Simulation summary

We ran ωB97M-V//ωB97X-D3(BJ) on gaseous c-C4H2F4 (name: 3,3,4,4-tetrafluorocyclobutene) and found that its change in the cation's energy on relaxing from the neutral's geometry (the cation is rearranged) is -1.36 eV.
We ran ωB97M-V//ωB97X-D3(BJ) on gaseous InMe2(OMe) (name: methoxodimethylindium) and found that its change in the cation's energy on relaxing from the neutral's geometry is -0.81 eV.